Simulation summary

| formula | symmetry | case | method | remark | result |
|---|---|---|---|---|---|
| the reaction CCC* → C2* + C* on Ru(0001) | - | - | harmonic transition-state theory on r²SCAN+rVV10//rev-vdW-DF2 | the same calculation in rev-vdW-DF2 missed its lab check on barriers; only an estimate, as no saddle converged | decadic logarithm of the forward rate coefficient in s⁻¹ at 200 °C -0.9; decadic logarithm of the forward rate coefficient in s⁻¹ at 300 °C 1.5; decadic logarithm of the forward rate coefficient in s⁻¹ at 400 °C 3.2; log10(k_rev/s⁻¹) at 300 °C, per site at unit coverages -2.1 |
| TiN(001)/m-ZrO2(010)/TiN(001) (+5.5 O/nm²) | - | N atom (bonded to 5 Ti at 2.03 to 2.27 Å; 3.1 Å from the defect's centre; in the electrode's outer plane) at interstitial O (1.8 Å into the monoclinic ZrO2(010) from the electrode's outer plane) in a stack | LAK ΔSCF on r²SCAN geometries | atoms' shifts narrowly missed their lab check; one small model of the interface; includes a wider rearrangement of the stack | N 1s BE (vs. EF, calibrated to one measured line) 396.15 eV; N 1s binding energy shift with respect to the average peak position within the electrode without the defect -0.96 eV |
| CoSi | P2_13 | shear displacement by [110] across the (001) plane, interplanar spacing 1.28 Å at the slip plane | DFT-r2SCAN | not checked against measurements; this method probably overstates the magnetism | τ_max (relaxed only along the normal) 28.15 GPa |
| cubic diamond (C) | - | interstitial manganese atom (Mn(i)), defects of charge +1 at 1 × 10²⁰ cm⁻³, no scattering by free electrons or holes | PBEsol (partly with r²SCAN force constants) + T-matrix and Boltzmann transport | the same calculation in r2SCAN missed its lab check on dopants that give free carriers; from a small supercell, whose images affect the defect strongly; rough, as a distortion around the defect is nearly unstable | kL (T = 300 K, boundary scattering length 20 nm) 54.5 W/m-K; kL (T = 300 K, boundary scattering length 100 nm) 116 W/m-K; kL (T = 300 K, boundary scattering length 1000 nm) 168 W/m-K |
| bixbyite In2O3 | Ia-3 | S on O's site, charge +1, spin 1/2, about C1 symmetry, nucleus: In with 6 O at 2.11 to 2.33 Å, 4.58 Å from the atom with the most spin | r²SCAN on HSE06 geometries | this charge is never the stable one | CQ(¹¹⁵In) 123 MHz; net spin within the atom's Voronoi cell 0.004 electrons |
| H at an interstitial site in amorphous In-Zn oxide (In:Zn = 2:1 at. ratio) | - | simulation cell of 168 atoms, sample ID 6, Fermi level at the conduction band bottom, energies vs. ½H2 | DFT-HSE06 | a learned potential made the glass; not checked against measurements | formation energy at the most stable site in charge state +1 -1.26 eV; ΔEf(q = -1) at the lowest-energy site, with q = -1 limited to the hydride 1.17 eV |
| c-BAs | - | fluorine atom occupying an arsenic lattice site (FAs), +1 charge state, 1 unpaired spin, F displaced from the lattice site on relaxation, without phonon-carrier scattering | PBEsol (partly with r²SCAN force constants) + T-matrix and Boltzmann transport | the same calculation in r2SCAN missed its lab check on dopants that give free carriers; leaves out scattering by the defect's spin or reorientation; from a small supercell, whose images affect the defect strongly | defect concentration giving ΔκL/κL,0 = −10% at 300 K 3e+17 cm⁻³; defect concentration giving ΔκL/κL,0 = −50% at 300 K 3.1e+18 cm⁻³ |
| 3C-GaP | - | arsenic atom occupying a phosphorus lattice site (AsP), zero net charge | DFT-r2SCAN | - | As self-force constant (same in all directions) 12.7 eV/Å² |
| gaseous Ru(allyl)2 | - | name: bis(allyl)ruthenium | ωB97M-V//ωB97X-D3(BJ) | a ground state's spin is unsure | Eel(S = 1) − Eel(S = 0) 0.09 eV |
| Si-I | - | substitutional palladium paired with an interstitial hydrogen atom (Pd(Si)–H(i)), defect charge of -1 | DFT-r2SCAN | such values missed their lab check; the ground state's spin is unsure; one k-point can split like atoms by about 0.3 eV; the frozen core may make Si's shifts 10 to 20% too large | initial-state ΔEB(Si 2p), defective minus perfect crystal, for a single atom 2.1 Å from the defect centre (lower signed value of 2 site types there) -0.66 eV; initial-state Si 2p core-level binding energy shift relative to the pristine crystal for an atom 2.1 Å from the defect center (higher value of 2 inequivalent site types at that distance) -0.46 eV; initial-state Si 2p core-level shift ΔEB with respect to the perfect crystal for the atom at 2.6 Å from the defect centre 0.07 eV; initial-state Si 2p core-level shift ΔEB with respect to the perfect crystal for the atom at 3.1 Å from the defect centre -0.60 eV; initial-state chemical shift of the Si 2p binding energy with respect to the defect-free host, averaged over 2 atoms located 3.2 Å from the center of the defect -0.41 eV; initial-state Si 2p core-level shift ΔEB with respect to the perfect crystal for the atom at 3.4 Å from the defect centre -0.19 eV |
| O vacancy next to 2 substitutional N on 2 neighboring O sites, near the interface of amorphous HfO2 on amorphous InGa3Zn2O8 | - | 0.7 Å deep in a-InGa3Zn2O8, measured from interface 1 | DFT-HSE06 | one site in one model; the defect moves or rebonds away from this site | net spin magnetic moment in charge state +2 0.00 Bohr magnetons |
| HF2⁻-mediated Si–Ge bond breaking with NH4⁺ participation in the SiGe model compound SiH2(GeH3)-GeH3 in water | - | associative reaction path, 1 M etchant as a preformed complex, 3 added explicit waters | ωB97M-V/C-PCM//B3LYP-D4 | this method missed its lab check | ΔG of the reactant complex vs. separated reactants (25 °C) 49.6 kJ/mol; relative Gibbs free energy of TS1 (Si-F bond forming and 2 H transfers, 25 °C, separated reactants set to zero) 84.0 kJ/mol; relative Gibbs energy of intermediate 1 (adduct, 25 °C, separated reactants = 0) 65.0 kJ/mol; Gibbs free energy change at 25 °C from the separated reactants to the second intermediate, with the bond broken and a new group bonded to the central atom 93.0 kJ/mol; ΔG(INT3) vs. separated reactants (bond broken, new group on the center, 25 °C) 85.9 kJ/mol; Gibbs free energy change from the separated reactants to the product complex at 25 °C -40.6 kJ/mol |